Relaxed structures from a DFT study of randomly placed Ar atoms on W sites in W (Im-3m); 6.0 per 100 lattice sites

They can include metastable forms, forms that only their symmetry keeps from distorting, and reference structures, such as a clean host or a free molecule. Many lattices were held, and may come from another functional. Learned potentials proposed many of the starting structures, and made any amorphous part.

A periodic cell (12 Ar and 188 W atoms), relaxed in PBEsol with the lattice free:
200
Lattice="-3.1576 -6.3114 -12.6123 3.1578 -12.6194 6.3043 -14.192 -1.5751 4.7241" pbc="T T T"
W -4.766 -7.829 -11.008
W -6.31 -9.471 -9.472
W -3.138 -9.448 -9.453
W -3.137 -6.315 -9.463
W -6.308 -6.308 -9.431
W -1.565 -14.166 -7.87
W -7.899 -10.983 -7.881
W -4.732 -11.022 -7.907
W -1.574 -11.031 -7.882
W -11.041 -7.875 -7.908
W -7.891 -7.886 -7.9
W -4.745 -7.885 -7.899
W -1.595 -7.897 -7.889
W -14.171 -7.842 -7.867
W -4.752 -4.732 -7.9
W -6.33 -15.755 -6.331
W -12.606 -12.653 -6.271
W -9.457 -12.596 -6.296
W -6.297 -12.592 -6.312
W -3.14 -12.6 -6.317
W -12.61 -9.468 -6.306
W -9.454 -9.459 -6.325
W -6.31 -9.458 -6.317
W -3.16 -9.468 -6.303
W -15.794 -9.414 -6.289
W -12.617 -6.311 -6.32
W -9.447 -6.338 -6.321
W -6.289 -6.328 -6.306
W -3.166 -6.322 -6.335
W -3.125 -15.777 -6.217
W -11.026 -11.049 -4.751
W -1.591 -11.04 -4.755
W -11.06 -7.942 -4.797
W -7.883 -7.884 -4.778
W -7.83 -4.725 -4.76
W -1.596 -4.742 -4.796
W -7.891 -17.36 -4.744
W -1.487 -17.356 -4.721
W -14.177 -14.189 -4.718
W -11.037 -14.171 -4.723
W -7.908 -14.2 -4.718
W -1.58 -14.194 -4.718
W -4.765 -14.121 -4.734
W -14.163 -11.026 -4.695
W -7.882 -11.041 -4.746
W -4.729 -11.046 -4.747
W -14.192 -7.878 -4.739
W -4.728 -7.887 -4.735
W -1.593 -7.886 -4.739
W -4.729 -4.751 -4.73
Ar -4.554 -17.221 -4.61
W -9.473 -18.915 -3.174
W -12.602 -15.76 -3.156
W -9.472 -15.785 -3.165
W -6.323 -15.759 -3.163
W -3.184 -15.793 -3.179
W 0.017 -15.775 -3.155
W -3.178 -12.611 -3.176
W 0.016 -12.593 -3.23
W -9.462 -9.482 -3.219
W -6.31 -9.464 -3.175
W -3.156 -9.47 -3.162
W -0.01 -9.459 -3.161
W -15.779 -6.321 -3.166
W -9.46 -6.294 -3.198
W -6.313 -6.319 -3.163
W -3.178 -6.322 -3.18
W -6.328 -18.95 -3.146
W -12.603 -12.607 -3.137
W -9.463 -12.618 -3.15
W -6.34 -12.6 -3.148
W -12.622 -9.469 -3.141
W -12.643 -6.344 -3.143
W -6.311 -3.17 -3.134
W -3.158 -3.153 -3.149
W -11.134 -7.879 -1.71
W -7.811 -7.876 -1.709
W -14.169 -20.449 -1.585
W -7.883 -17.362 -1.617
W -14.184 -17.321 -1.586
W -11.035 -17.344 -1.568
W -14.191 -14.192 -1.597
W -11.032 -14.215 -1.577
W -7.874 -14.219 -1.597
W -4.756 -14.229 -1.585
W -11.039 -11.06 -1.589
W -7.888 -11.059 -1.596
W -4.744 -11.052 -1.598
W -14.215 -11.04 -1.583
W -1.62 -10.958 -1.638
W -14.221 -7.886 -1.609
W -4.71 -7.896 -1.589
W -1.586 -7.906 -1.587
W -14.187 -4.733 -1.595
W -7.894 -4.729 -1.594
W -4.767 -4.741 -1.569
Ar -1.521 -4.681 -1.615
W -1.602 -1.493 -1.553
W -4.76 -17.372 -1.517
W -11.036 -4.771 -1.523
Ar -1.329 -13.931 -1.285
W -12.626 -18.896 0
W -12.621 -15.77 -0.02
W -9.47 -15.756 -0.028
W -6.312 -15.767 0
W -3.161 -15.791 0.009
W -0.007 -15.835 0
W -9.467 -12.658 -0.022
W -12.62 -12.62 -0.012
W -6.317 -12.614 -0.02
W -3.225 -12.615 0.008
W -12.688 -9.456 0.006
Ar -9.508 -9.464 0
W -6.285 -9.471 -0.03
W -3.164 -9.495 -0.01
W -0.028 -9.429 -0.04
Ar -9.463 -6.78 0.005
W -3.234 -6.413 0.022
W 0.118 -6.44 0.03
W -12.678 -6.309 0.004
W -6.312 -6.296 -0.015
W -9.466 -3.168 -0.003
W -6.35 -3.168 0.002
W -3.246 -3.063 0.026
W -0.009 -2.97 0.023
Ar 0.177 -12.497 0.123
Ar -1.515 -4.729 1.063
W -7.871 -14.161 1.546
W -4.743 -7.904 1.509
W -11.015 -4.739 1.543
W -11.071 -17.342 1.565
W -11.013 -14.208 1.564
W -4.749 -14.205 1.576
W 1.602 -14.236 1.596
W -11.055 -11.075 1.562
W -4.749 -11.064 1.554
W -1.644 -11.061 1.572
W -7.871 -11.04 1.566
W 1.511 -11.014 1.598
W -14.223 -7.889 1.568
W -1.608 -7.906 1.59
W -14.215 -4.728 1.552
W -7.878 -4.743 1.595
W -4.751 -4.733 1.593
W -7.893 -1.586 1.572
W -4.749 -1.599 1.573
Ar -7.877 -17.33 1.672
W -1.607 -14.259 1.69
W -11.115 -7.894 1.686
W -7.803 -7.874 1.708
W -12.495 -15.797 3.111
W -9.405 -15.807 3.147
W -12.564 -12.601 3.1
W -9.426 -12.608 3.092
W -6.318 -12.618 3.137
W -12.606 -9.475 3.141
W -3.215 -9.516 3.112
W -12.558 -6.348 3.136
W -6.32 -6.301 3.137
W 0.03 -6.24 3.123
W -6.327 -3.164 3.141
W -12.629 -3.133 3.128
W -9.452 -3.117 3.119
W -6.288 -15.756 3.17
W -0.024 -12.652 3.222
W -3.172 -12.641 3.152
W -9.459 -9.495 3.209
W -6.333 -9.5 3.151
W -9.457 -6.286 3.192
W -3.18 -6.331 3.186
Ar -0.102 -9.404 3.265
Ar -4.518 -7.819 4.63
W -10.934 -14.211 4.718
W -7.867 -14.224 4.696
W -4.727 -14.197 4.731
W -4.754 -11.086 4.73
W -1.625 -11.069 4.742
W -11.063 -11.042 4.717
W -7.87 -11.035 4.726
Ar -11.191 -4.807 4.691
W -7.868 -4.723 4.743
W -1.599 -14.22 4.771
W 1.603 -11.035 4.755
W -11.003 -7.958 4.777
W -7.879 -7.878 4.768
W -1.479 -7.869 4.757
W -9.436 -15.834 6.316
Ar -9.671 -12.66 6.264
W -6.309 -12.644 6.303
W -3.161 -12.625 6.294
W 0.007 -12.578 6.304
W -12.593 -9.457 6.307
W -6.317 -9.481 6.319
W -9.439 -9.45 6.324
W -12.558 -6.277 6.327
W -11.046 -14.216 7.894
W -7.873 -14.206 7.899
W -11.019 -11.038 7.899
W -7.859 -11.003 7.891
W -9.433 -12.602 9.494

A periodic cell (12 Ar and 188 W atoms), relaxed in PBEsol with the lattice free:
200
Lattice="0.0388 -6.3511 -12.6397 -12.6227 -6.2975 3.1719 -6.3169 12.6425 -6.2707" pbc="T T T"
W -6.274 6.281 -18.836
W -7.85 4.723 -17.315
W -9.395 -0.002 -15.765
W -6.273 0.005 -15.752
W -9.438 3.164 -15.768
W -6.262 3.151 -15.75
W -6.272 6.304 -15.753
W -15.811 -0.016 -15.729
W -3.139 -0.003 -15.747
Ar -12.691 0.097 -15.712
W -12.594 3.209 -15.748
W -14.2 -1.581 -14.166
W -4.709 -1.586 -14.193
W -11.027 -1.529 -14.164
W -7.856 -1.518 -14.179
W -14.179 1.596 -14.154
W -7.863 1.597 -14.192
W -4.707 1.569 -14.18
W -11.011 4.736 -14.183
W -7.858 4.736 -14.176
W -17.338 -1.582 -14.148
W -17.325 1.595 -14.128
W -11.007 1.602 -14.15
W -3.028 -6.355 -12.622
W -12.651 -6.276 -12.567
W -15.745 -3.146 -12.605
W -12.613 -3.119 -12.599
W -9.49 -3.069 -12.599
W -6.323 -3.078 -12.586
W -3.12 -3.137 -12.621
W -15.747 -0.004 -12.587
W -9.45 0.024 -12.605
W -6.282 0.021 -12.602
W -3.135 0.003 -12.612
W -12.601 3.148 -12.586
W -6.302 3.143 -12.621
W -15.75 3.151 -12.583
W -9.45 3.152 -12.604
W -9.453 6.29 -12.593
W -6.32 6.288 -12.628
W -12.603 0.014 -12.53
W -9.658 -6.187 -12.433
Ar -5.05 -7.408 -11.527
W -1.556 -1.605 -11.051
W -4.717 4.679 -11.099
W -7.877 7.838 -11.059
W -14.192 -7.867 -11.015
W -11.079 -7.879 -10.954
W -1.533 -4.76 -11.049
W -14.176 -4.715 -11.021
W -11.07 -4.694 -10.986
W -7.899 -4.675 -10.968
W -17.324 -1.568 -11.014
W -14.195 -1.564 -10.991
W -11.03 -1.564 -10.997
W -7.866 -1.554 -11.036
W -4.704 -1.546 -11.038
W -17.338 1.58 -11.03
W -14.18 1.581 -10.991
W -11.019 1.582 -10.996
W -7.861 1.578 -11.028
W -4.712 1.585 -11.024
W -14.177 4.712 -11.003
W -11.028 4.704 -11.031
W -7.869 4.711 -11.015
W -8.017 -7.968 -10.95
W -4.654 -4.605 -10.931
W -15.759 -3.164 -9.452
W -3.127 -3.162 -9.47
W -9.441 -3.149 -9.452
W -15.734 -0.018 -9.462
W -6.287 -0.008 -9.458
W -3.133 -0.016 -9.474
W -6.309 3.123 -9.465
W -12.61 -9.457 -9.414
W -9.443 -9.456 -9.429
W -12.625 -6.293 -9.422
W -9.474 -6.296 -9.414
W -6.324 -6.33 -9.416
W -3.095 -6.312 -9.446
W -12.616 -3.128 -9.419
W -6.291 -3.138 -9.44
W -12.588 -0.002 -9.43
W -9.441 0.006 -9.434
W -12.584 3.142 -9.429
W -15.734 3.175 -9.427
W -9.454 3.154 -9.434
W -12.594 6.265 -9.424
W -9.466 6.268 -9.444
W -6.343 6.289 -9.437
W -6.199 9.387 -9.441
Ar -4.699 4.685 -7.965
W -11.037 -7.892 -7.864
W -7.874 -7.907 -7.874
W -7.855 -4.756 -7.874
W -4.706 -4.77 -7.899
W -1.552 -4.763 -7.918
W -14.193 -4.731 -7.855
W -11.024 -4.727 -7.871
W -11.01 -1.576 -7.871
W -7.856 -1.591 -7.892
W -4.702 -1.588 -7.909
W -1.536 -1.596 -7.91
W -4.699 1.512 -7.872
W -11.013 1.553 -7.862
W -7.864 1.573 -7.885
W -14.19 4.696 -7.861
W -11.016 4.695 -7.859
W -7.902 4.721 -7.852
W -17.317 4.766 -7.878
W -14.179 -1.581 -7.848
W -14.146 1.545 -7.845
Ar -17.374 1.564 -7.754
W -11.007 7.809 -7.843
W -7.84 7.86 -7.838
W -3.136 -3.185 -6.375
W -12.601 -9.473 -6.302
W -12.595 -6.311 -6.298
W -9.445 -6.346 -6.313
W -6.269 -6.342 -6.311
W -15.728 -3.17 -6.289
W -9.44 -3.169 -6.321
W -6.277 -3.185 -6.325
W -12.582 -3.148 -6.296
W -15.72 -0.015 -6.254
W -12.564 -0.012 -6.283
W -9.416 0.001 -6.29
W -6.28 -0.031 -6.324
W -3.107 -0.012 -6.323
W -12.577 3.077 -6.286
W -9.462 3.144 -6.267
W -6.328 3.126 -6.286
W -3.113 3.14 -6.28
W -15.73 6.297 -6.339
W -9.432 6.308 -6.294
W -6.316 6.325 -6.251
W -6.304 9.476 -6.26
W -15.73 3.158 -6.247
W -9.407 9.418 -6.237
Ar -12.659 6.249 -5.734
W -11.014 -4.768 -4.76
W -7.867 -4.801 -4.758
W -4.682 -4.811 -4.787
W -11.031 -1.624 -4.77
W -7.818 -1.622 -4.771
W -4.686 -1.584 -4.813
W -1.558 -1.613 -4.792
W -7.813 1.628 -4.765
W -4.704 1.621 -4.75
W -11.013 -7.917 -4.737
W -14.166 -4.718 -4.723
W -14.137 -1.571 -4.678
W -14.176 1.531 -4.676
W -11.008 1.549 -4.678
W -17.338 4.629 -4.656
W -14.287 4.603 -4.735
W -10.96 4.676 -4.749
W -4.717 4.74 -4.665
W -7.846 4.759 -4.702
W -7.843 7.911 -4.687
W -4.733 7.909 -4.689
W -10.92 8.023 -4.654
W -14.326 8.058 -4.72
W -17.312 1.588 -4.6
W -6.244 -3.317 -3.261
W -6.142 -0.055 -3.3
W -12.609 -9.462 -3.178
W -9.436 -6.359 -3.186
W -12.606 -6.317 -3.21
W -9.398 -3.292 -3.218
W -12.59 -3.185 -3.165
W -3.166 0.079 -3.214
W -9.502 3.255 -3.151
Ar -2.934 -3.037 -3.133
W -15.77 0.023 -3.066
W -12.626 0.032 -3.132
W -15.778 3.177 -3.095
W -12.636 3.164 -3.135
W -6.331 3.207 -3.137
W -3.17 3.172 -3.119
Ar -9.083 -0.026 -2.795
W -4.583 -1.866 -1.806
W -10.991 -4.729 -1.679
W -7.615 -1.92 -1.738
W -7.838 -4.819 -1.571
W -14.205 -4.664 -1.592
Ar -10.821 -1.409 -1.568
W -8.028 1.888 -1.577
W -1.548 -1.559 -1.532
W -14.209 -1.55 -1.529
W -14.226 1.591 -1.533
W -11.146 1.739 -1.504
W -1.664 1.679 -1.54
Ar -4.994 1.155 -1.248
Ar -7.083 -0.033 -0.265
Ar -12.677 -6.366 -0.074
W -6.225 -3.265 -0.058
W -9.437 -3.164 0.02
W -12.65 -3.029 0.026
Ar -11.238 -4.935 1.428

A periodic cell (12 Ar and 188 W atoms), relaxed in PBEsol with the lattice free:
200
Lattice="0.0001 12.6162 6.2936 -0.0044 6.3248 -12.6205 -15.7969 0.0022 -0.0045" pbc="T T T"
W -9.492 6.327 -12.619
W -3.155 6.32 -12.609
W -7.921 7.899 -11.069
W -1.612 7.876 -11.075
W -14.233 7.925 -11.029
W -11.057 7.895 -11.036
W -4.771 7.872 -11.037
W -15.772 6.305 -9.481
W -12.642 6.325 -9.474
W -9.497 6.307 -9.466
W -6.337 6.308 -9.498
W -3.164 6.307 -9.474
W -3.315 9.436 -9.515
W -12.646 9.476 -9.476
W -9.505 9.464 -9.465
W -6.376 9.46 -9.472
W -9.514 12.651 -9.46
W -12.613 12.678 -9.373
Ar -0.328 9.75 -9.145
W -1.653 14.369 -8.053
W -14.227 4.728 -7.908
W -7.893 4.736 -7.902
W -4.703 4.689 -7.934
W -1.564 4.719 -7.903
W -11.046 4.783 -7.894
W -1.592 7.844 -7.914
W -14.192 7.859 -7.875
W -11.059 7.91 -7.892
W -7.927 7.922 -7.922
W -4.75 7.917 -7.916
W -14.12 10.995 -7.909
W -11.038 11.033 -7.889
W -7.915 11.074 -7.905
W -4.822 11.065 -7.924
W -11.033 14.23 -7.89
W -7.902 14.215 -7.915
W -4.772 14.206 -7.892
W -14.229 14.283 -7.924
Ar -1.695 11.298 -7.68
Ar -15.61 12.49 -6.488
W -3.081 6.308 -6.386
W -9.473 12.641 -6.362
Ar -12.799 15.705 -6.36
W -3.205 15.833 -6.358
W -9.414 3.186 -6.281
W -0.025 3.153 -6.288
W -15.783 6.282 -6.333
W -12.638 6.349 -6.318
W -9.5 6.314 -6.319
W -3.198 9.43 -6.326
W -12.606 9.477 -6.307
W -9.465 9.471 -6.319
W -6.36 9.528 -6.321
W -12.531 12.571 -6.29
W -6.338 12.631 -6.306
W -3.268 12.656 -6.288
W -9.469 15.8 -6.319
W -6.348 15.77 -6.319
W -0.08 15.882 -6.325
W -6.335 18.898 -6.33
Ar -6.17 6.344 -6.23
W -15.73 9.336 -6.188
Ar -1.359 13.914 -5.061
W -4.749 4.722 -4.806
W -11.067 7.887 -4.754
W -4.738 7.935 -4.773
W -7.876 14.225 -4.76
W -14.249 17.399 -4.752
W -11.061 17.389 -4.755
W -7.904 17.368 -4.755
W -4.752 17.352 -4.758
W -11.047 4.74 -4.735
W -7.91 4.725 -4.702
W -1.575 4.728 -4.742
W -14.229 4.751 -4.744
W -1.566 7.84 -4.727
W -14.206 7.892 -4.735
W -7.915 7.877 -4.721
W -14.2 11.042 -4.688
W -11.042 11.008 -4.748
W -7.908 11.051 -4.729
W -4.755 11.052 -4.748
W -10.99 14.193 -4.695
W -4.751 14.225 -4.731
W -14.078 14.267 -4.702
W -1.613 17.367 -4.727
W -1.675 10.879 -4.577
W -3.052 6.304 -3.298
W -6.329 3.141 -3.172
W -15.776 3.171 -3.154
W -3.163 3.154 -3.182
W -15.749 6.301 -3.184
W -12.631 6.305 -3.179
W -9.532 6.301 -3.172
W -6.473 6.31 -3.18
W -9.504 9.389 -3.162
W -3.165 9.429 -3.151
W -12.632 9.48 -3.169
W -6.341 9.482 -3.179
Ar -9.355 12.542 -3.179
W -12.632 12.636 -3.15
W -6.265 12.63 -3.158
W -15.773 15.802 -3.154
W -12.614 15.814 -3.208
W -6.337 15.779 -3.164
W -3.177 15.779 -3.172
W -12.632 3.165 -3.142
W -9.49 3.173 -3.143
W -15.765 9.453 -3.125
W -15.767 12.638 -3.093
W -3.184 12.594 -3.125
W -9.472 15.827 -3.147
Ar -4.721 4.743 -1.651
W -4.746 1.524 -1.572
W -14.223 1.576 -1.584
W -11.054 1.572 -1.575
W -7.909 1.581 -1.571
W -1.574 1.594 -1.586
W -14.215 4.721 -1.595
W -11.061 4.722 -1.579
W -7.962 4.728 -1.56
W -1.524 4.728 -1.603
W -14.207 7.923 -1.611
W -11.058 7.892 -1.595
W -7.945 7.915 -1.571
W -1.536 7.913 -1.595
W -7.871 11.021 -1.562
W -4.733 11.036 -1.587
W -14.226 11.076 -1.588
W -11.06 11.066 -1.587
W -1.586 11.054 -1.557
W -14.237 14.2 -1.585
W -7.908 14.194 -1.586
W -4.73 14.187 -1.592
W -1.594 14.212 -1.588
Ar -4.739 7.411 -1.515
W -11.079 14.248 -1.535
Ar -12.551 15.657 -0.164
W -15.793 6.336 -0.062
W -12.648 0.044 0.01
W -0.004 0.02 0.003
W -15.744 3.148 -0.01
W -12.624 3.086 -0.02
W -6.428 3.056 0.011
W -3.028 3.057 -0.013
W -9.517 3.153 0.003
W -9.505 6.325 -0.005
W -15.776 9.499 -0.02
W -12.609 9.523 -0.041
W -9.499 9.486 -0.018
W -6.356 9.509 -0.003
W -3.143 9.513 0.003
W -12.648 12.576 0.014
W -9.483 12.635 0.038
W -6.315 12.64 -0.01
W -3.166 12.641 0.006
W -0.009 12.635 0
W -6.334 15.723 -0.049
W -3.16 15.775 -0.03
W -6.52 6.43 0.1
W -2.968 6.411 0.089
Ar -12.699 6.207 0.17
Ar -4.756 4.776 1.036
W -14.161 4.779 1.508
W -1.519 4.756 1.524
W -14.226 7.94 1.545
W -1.583 7.944 1.535
W -11.066 4.735 1.591
W -7.96 4.737 1.603
W -11.054 7.922 1.569
W -7.927 7.922 1.584
W -4.749 7.963 1.64
W -7.904 11.043 1.569
W -14.224 11.064 1.557
W -11.047 11.062 1.566
W -4.759 11.066 1.554
W -1.585 11.066 1.553
W -14.218 14.193 1.575
W -11.043 14.195 1.592
W -7.878 14.194 1.589
W -4.743 14.203 1.57
W -1.603 14.213 1.568
W -15.704 6.462 2.988
W -3.167 6.325 3.124
W -15.777 9.534 3.107
W -12.632 9.485 3.094
W -9.497 9.482 3.142
W -3.161 9.509 3.138
W -15.785 12.649 3.135
W -12.634 12.627 3.143
W -6.332 12.612 3.14
W -3.166 12.624 3.145
W -6.367 6.332 3.156
W -6.331 9.493 3.167
W -9.493 12.627 3.155
W -7.898 11.049 4.721
W -4.741 11.041 4.723
W -14.237 11.071 4.701
W -11.046 11.062 4.693
W -1.594 11.095 4.714
